First-principles data

crystal, symmetry, case, method, remark, force constant k of the Ge–In stretch (4 nearest In atoms) [eV/Å²]
zinc-blende indium(III) arsenide, F-43m, "Ge-for-As substitution, net charge -1 e", DFT-PBEsol, the host's gap nearly or wholly closes in this functional, 6.5